Within HISS, Sc on Hf's site in monoclinic HfO2 (P21/c) (net spin 2 μB at charge +1 and 1 μB at charge 0) (remark: the same atoms are lower as another defect; the host also self-traps holes; such values missed their lab check) is found to have a vertical photoionization energy (hole release from charge +1) of 2.25 eV.